Calculated properties

We ran G0W0@ωB97X-D3(BJ)//ωB97X-D3(BJ) on gaseous C2F4 (name: tetrafluoroethylene) (remark: not checked against measurements) and found that its E_B of occupied level 9 (numbered from the HOMO, degenerate levels grouped) is 21.1 eV, its E_B of occupied level 10 (numbered from the HOMO, degenerate levels grouped) is 22.6 eV, its E_B of occupied level 11 (numbered from the HOMO, degenerate levels grouped) is 26.5 eV, its E_B of occupied level 12 (numbered from the HOMO, degenerate levels grouped) is 39.1 eV and its E_B of occupied level 13 (numbered from the HOMO, degenerate levels grouped) is 40.7 eV. When gaseous CH2(SiH3)2 (name: 1,3-disilapropane) is calculated with G0W0@ωB97X-D3(BJ)//ωB97X-D3(BJ) (remark: not checked against measurements), the E_B of occupied level 9 (numbered from the HOMO, degenerate levels grouped) is 22.8 eV. When gaseous BH(NMe3) (name: hydrido(trimethylamine)boron) is calculated with G0W0@ωB97X-D3(BJ)//ωB97X-D3(BJ) (remark: not checked against measurements; a ground state's spin is unsure), the E_B of occupied level 9 (numbered from the HOMO, degenerate levels grouped) is 21.3 eV, the E_B of occupied level 10 (numbered from the HOMO, degenerate levels grouped) is 24.1 eV and the E_B of occupied level 11 (numbered from the HOMO, degenerate levels grouped) is 30.3 eV. We ran G0W0@ωB97X-D3(BJ)//ωB97X-D3(BJ) on gaseous CHF2CF2CHF2 (name: 1,1,2,2,3,3-hexafluoropropane) (remark: not checked against measurements) and found that its E_B of occupied level 9 (numbered from the HOMO, degenerate levels grouped) is 20.1 eV, its E_B of occupied level 10 (numbered from the HOMO, degenerate levels grouped) is 20.6 eV, its E_B of occupied level 11 (numbered from the HOMO, degenerate levels grouped) is 21.0 eV, its E_B of occupied level 12 (numbered from the HOMO, degenerate levels grouped) is 22.7 eV, its E_B of occupied level 13 (numbered from the HOMO, degenerate levels grouped) is 24.6 eV and its E_B of occupied level 14 (numbered from the HOMO, degenerate levels grouped) is 26.7 eV.